First-principles data

Crystal; Space group; System; Method; Remark; Calculated E_LUMO − E_HOMO [eV]
Ge6S3Se2Te; P3m1, trigonal; aluminum atom occupying a germanium lattice site (site 6 of 6), Al doping level: 16.7%; GGA-PBEsol; -; 0.000
ordered In0.75Al0.25N; R3m, rhombohedral; carbon atom occupying a nitrogen lattice site (site 1 of 4), 1 out of 16; optB88-vdW; -; 0.000
Hf4ZrSe10; P-3m1; Sb substituting for Se (site 3 of 5), 10% Sb; r²SCAN; -; 0.000
As5Ga4In2Sb; P3m1, trigonal; silicon atom occupying an arsenic lattice site (site 3 of 5), Si doping level: 20%; r2SCAN+D3(BJ); -; 0.000
S4SnZr; P-3m1, trigonal; neutral zirconium self-interstitial, cell size N_atoms = 24; LDA; -; 0.000
CaGe2; P-3m1; Ti substituting for Ca, 1 in 9; GGA-PBE; -; 0.000
AlIn2O4Sc; P-3m1, trigonal; neutral antisite aluminum on the scandium sublattice, cell size N_atoms = 32; optB88-vdW; -; 0.000
As4Cd2InV; I-4, tetragonal; thallium atom occupying a cadmium lattice site (site 2 of 2), 1 out of 8; GGA-PBEsol; doubtful: the moment doesn't fit the electron count, so bands are partly filled on this k-mesh; 0.000
SSeSn; P3m1, trigonal; antimony atom occupying a sulfur lattice site (site 2 of 3), 1 out of 12; PBE+D3(BJ); doubtful: the moment doesn't fit the electron count, so bands are partly filled on this k-mesh; 0.000
Br4K2Pd; P4/mmm, tetragonal; -; HSEsol; -; 2.573
ordered MoSe1.25S0.75; Cm, monoclinic; neutral sulfur vacancy (site 3 of 3), cell size N_atoms = 24; GFN1-xTB (tight binding); doubtful: it relaxed to a cell whose proportions differ from the given one's by over 8%; 0.132
S4SnTi; P-3m1, trigonal; arsenic atom occupying a sulfur lattice site (next to 3 Ti), 1-in-16 doping, with -1.2% equibiaxial strain parallel to (0001); LDA; -; 0.000